Calculated properties

AlSr₂O₃H (#107), -1.5% biaxial strain parallel to (110)
functional: HSE06
computed band gap: 5.30 eV